First-principles data

Within r2SCAN, tetragonal Gd2InGe2 (P4/mbm) is found to have a Ge–Ge nearest-neighbor distance of 2.51 Å, a shortest In–Ge distance of 2.95 Å and a shortest Gd–Ge distance of 2.99 Å. Within r2SCAN+rVV10, orthorhombic RbZnAuS2 (Cmme) is found to have a shortest Au–S distance of 2.33 Å, a shortest Zn–S distance of 2.37 Å and a shortest Rb–S distance of 3.43 Å. trigonal Sc3SBr4Cl3 (P3m1) was studied in r2SCAN+rVV10, where its shortest Sc–S distance equals 2.47 Å, its shortest Sc–Cl distance equals 2.50 Å and its shortest Sc–Br distance equals 2.65 Å. monoclinic Y6SnS5 (C2/m) was studied in r2SCAN, where its shortest Y–S distance equals 2.73 Å and its shortest Y–Sn distance equals 2.93 Å. triclinic C20H18N2O2S2 (P-1) was studied in r2SCAN+rVV10, where its shortest H–N distance equals 1.02 Å, its shortest C–H distance equals 1.08 Å, its shortest C–O distance equals 1.24 Å, its shortest C–N distance equals 1.34 Å, its C–C nearest-neighbor distance equals 1.37 Å and its shortest C–S distance equals 1.76 Å. Within r2SCAN, monoclinic Cu2Zn5 (C2/c) is found to have a shortest Cu–Zn distance of 2.56 Å and a Zn–Zn nearest-neighbor distance of 2.61 Å. Within r2SCAN, ZnScNpO6 (P-31c) is found to have a shortest Np–O distance of 2.02 Å, a shortest Zn–O distance of 2.10 Å and a shortest Sc–O distance of 2.13 Å. Within r2SCAN, hexagonal Fe5Ge2 (P6_3cm) is found to have a shortest Fe–Ge distance of 2.43 Å and a Fe–Fe nearest-neighbor distance of 2.47 Å. hexagonal TiAu3Al2 (P6_3/mmc) was studied in r2SCAN, where its shortest Au–Al distance equals 2.57 Å and its shortest Ti–Au distance equals 2.89 Å. Within r2SCAN, tetragonal Hf2Ru5AlB2 (P4/mbm) is found to have a shortest Ru–B distance of 2.19 Å, a shortest Ru–Al distance of 2.60 Å and a shortest Hf–B distance of 2.62 Å. Within r2SCAN+rVV10, monoclinic Ca3MgBr6Cl2 (C2/m) is found to have a shortest Mg–Br distance of 2.66 Å and a shortest Ca–Cl distance of 2.75 Å. Within r2SCAN+rVV10, SnP2O6 (Pbca) is found to have a shortest P–O distance of 1.49 Å and a shortest Sn–O distance of 2.16 Å.